an O vacancy near the interface of amorphous Al2O3 on monolayer MoS2, 6.2 Å into the amorphous Al2O3 from interface 1, at a site bonded to 3 Al / HSE06+D3(BJ) (remark: one site in one model; one charge is only metastable; a nearby site is lower; a lower state of another sort isn't counted; includes a wider rearrangement of the stack; not converged with the cell's size; a lower structure may be missing; this method missed its lab check; includes rebonding) / ε_vert(+1 → +2) − E_VBM(monolayer MoS2) 0.61 eV / lattice relaxation energy following the vertical +1 → +2 transition 2.74 eV / configuration coordinate displacement ΔQ for the +2/+1 transition 17.1 amu^½ Å